Computed values

Pd(100) with a Nb2C(201) overlayer / r2SCAN+rVV10 / work of interfacial separation: 4.59 J m⁻² / minimum distance across the interface d_min: 2.08 angstrom / ΔΦ (Nb2C relative to Pd): -1.29 eV
Ni3Si/Si(100) metal-semiconductor junction, with segregated Sb / r2SCAN with HSE06 band edges (remark: this method failed its lab check) / n-type SBH: 0.34 eV / p-type SBH: 0.78 eV
Sc in place of W at the interface of WSi2(110) on Si(001), 1.12×10¹⁴ per cm² / HSE06 (remark: another sort of site lies lower; a lone dopant may differ; an idealized interface; the same calculation in r2SCAN failed its lab check) / energy at an interstitial site in the interface with respect to the main interfacial site: -1.36 eV / ΔE (substituting for W in WSi2 atomic layer 2, relative to the main interface site): 0.00 eV / energy change on moving the impurity from the main interface site to the W site in the bulk of WSi2: 0.89 eV
Al(111) on a Si3N4(0001) (β-silicon nitride structure) substrate / r2SCAN+rVV10 with HSE06 band edges / n-type SBH: 3.36 eV
Pm-3m ErMg(110) on I-42d ZnSnSb2(110) / r2SCAN+rVV10 / minimum distance across the interface d_min: 2.69 angstrom / interfacial dipole energy: -0.56 eV
ferroelectric orthorhombic HfO2(110) with a SnSe(111) (Cmcm) overlayer / r2SCAN+rVV10 / work of interfacial separation: 1.38 J m⁻² / minimum distance across the interface d_min: 2.14 angstrom / interfacial dipole energy: 1.16 eV
Aea2 Si2CN4(100) on Im-3m Nb(100) / r2SCAN+rVV10 (remark: this method missed its lab check) / ion-clamped dielectric constant of the film perpendicular to its plane: 2.88
Fm-3m Ir(111) on Pm-3m RuAl(111) / r2SCAN+rVV10 / work of interfacial separation: 4.91 J m⁻² / minimum distance across the interface d_min: 2.37 angstrom / ΔΦ (Ir relative to RuAl): 0.93 eV
VPt/InAlP2(110) metal-semiconductor junction / r²SCAN / areal energy density of the interface: 0.88 J m⁻²
Pca21 ZrO2(110) on Fm-3m Au(110) / r2SCAN+rVV10 (remark: this method missed its lab check) / film's out-of-plane static permittivity: 24.4
InAs(110) grown on ZnSnSb2(110) / HSE06 (remark: not checked against measurements) / valence band offset of InAs with respect to ZnSnSb2: -0.66 eV / conduction band offset of InAs with respect to ZnSnSb2: -0.74 eV
CoB(110) with a Ni2Si(101) overlayer / r2SCAN+rVV10 / work of interfacial separation: 4.33 J m⁻² / minimum distance across the interface d_min: 1.90 angstrom / ΔΦ (Ni2Si relative to CoB): -0.49 eV
NbGe2/GaAs(100) metal-semiconductor junction / r2SCAN with HSE06 band edges (remark: this method failed a lab check: a barrier's change between two contacts on one III–V crystal; this method failed a lab check: a barrier's change between two nitrides or other such compounds on Si or Ge) / n-type SBH: 0.71 eV / p-type SBH: 0.52 eV
GaP/Ga0.25Al0.75P heterojunction grown on Al0.9375Ga0.0625P(001) / HSE06 + SOC / conduction band offset of Ga0.25Al0.75P with respect to GaP: -0.393 eV / valence band offset of GaP with respect to Ga0.25Al0.75P: 0.472 eV / calculated band gap of GaP: 2.152 eV / calculated band gap of Ga0.25Al0.75P: 2.231 eV
tetragonal GeO2(110) with a RbHoO2(10-14) overlayer / r2SCAN+rVV10 / work of interfacial separation: 1.22 J m⁻² / minimum distance across the interface d_min: 1.76 angstrom / interfacial dipole energy: -3.42 eV
ScSb(100)/CaH2(001) interface / r2SCAN+rVV10 with HSE06 band edges (remark: this method failed a lab check: a barrier's change between two metals on one substrate) / n-type SBH: 1.58 eV / p-type SBH: 2.55 eV
AlInAs2(112) [zincblende (110)] grown on ZnSnAs2(110), coincidence cell 2 / HSE06 (remark: not checked against measurements) / valence band offset of AlInAs2 with respect to ZnSnAs2: -0.25 eV / conduction band offset of AlInAs2 with respect to ZnSnAs2: 0.51 eV
monolayer BiOBr in contact with Mo(110) / r2SCAN+rVV10 with HSE06 band edges (remark: this method failed a lab check: a barrier's change between two contacts, against spectra) / p-type SBH: 3.746 eV
AuPt on amorphous HfSiO4 / r2SCAN with HSE06 band edges (remark: a learned potential made the glass; doubtful) / p-type SBH: 3.443 eV
Co in place of Ni at the interface of NiSi(001) on Si(001), 1.12×10¹⁴ per cm² / HSE06 (remark: the contact is strongly strained; an idealized interface; the same calculation in r2SCAN failed its lab check) / interfacial segregation energy relative to bulk NiSi: 0.01 eV
CuAu3(100)/rhombohedral InSe(0001) interface / r2SCAN+rVV10 with HSE06 band edges (remark: this method failed a lab check: a barrier's change between two metals on one substrate) / n-type SBH: -0.10 eV / p-type SBH: 1.23 eV
Ba2HfS4(110) with a WS2(0001) overlayer / r2SCAN+rVV10 / work of interfacial separation: 0.21 J m⁻² / minimum distance across the interface d_min: 3.06 angstrom / interfacial dipole energy: 0.01 eV
NiGe/Ge(110) metal-semiconductor junction / r2SCAN with HSE06 band edges / n-type SBH: 0.57 eV / p-type SBH: 0.09 eV; vs expt.: NiGe on Ge: Schottky barrier for electrons = 0.5 eV (single crystal, (100) face, n-type, ideality factor 1.49, current-voltage), Schottky barrier for holes = 0.1 eV (film, 298 K, no sulfur segregation, approximate, I-V thermionic emission)
BiTaO4(010) with a BaCu2O2(100) overlayer / r2SCAN+rVV10 / work of interfacial separation: 0.97 J m⁻² / minimum distance across the interface d_min: 1.87 angstrom / interfacial dipole energy: -0.08 eV
Ir(111) on a C(111) (diamond structure) substrate / r2SCAN+rVV10 (remark: this method failed its lab check) / work of separation (WoS): 2.47 J m⁻² / work of adhesion (capped at twice the metal surface energy): 2.47 J m⁻² / wetting angle θ: 99 °
Pm-3m TbHg(110) on Fm-3m CaF2(110) / r2SCAN+rVV10 (remark: this method failed a lab check: work of separation) / work of interfacial separation: 1.25 J m⁻²
Cr3Si/Si(100) metal-semiconductor junction, with segregated Au / r2SCAN with HSE06 band edges (remark: this method failed its lab check) / n-type SBH: 0.57 eV / p-type SBH: 0.55 eV
VIr3(100)/Ba3TiS5(001) interface / r2SCAN+rVV10 with HSE06 band edges (remark: this method failed a lab check: a barrier's change between two metals on one substrate) / n-type SBH: 0.72 eV / p-type SBH: 1.49 eV
SiGe(110) with a MoN(10-10) overlayer / r2SCAN+rVV10 / minimum distance across the interface d_min: 1.77 angstrom / interfacial dipole energy: -0.19 eV
LaOF(101) with a Bi2Ru2O7(111) overlayer / r2SCAN+rVV10 (remark: this method failed a lab check: work of separation) / work of interfacial separation: 0.88 J m⁻²
Ia-3 Pr2O3(110) on P-4m2 InGaP2(112) [zincblende (110)] / r2SCAN+rVV10 with HSE06 band edges (remark: 4f levels left out) / valence band offset of Pr2O3 with respect to InGaP2: -2.42 eV / conduction band offset of Pr2O3 with respect to InGaP2: 0.85 eV
Pt(111) on a Ta2O5(110) (B-type pentoxide type) substrate / r2SCAN+rVV10 (remark: this method failed a lab check: a work of adhesion's change between two substrates) / work of separation (WoS): 1.15 J m⁻² / work of adhesion (capped at twice the metal surface energy): 1.15 J m⁻² / wetting angle θ: 117 °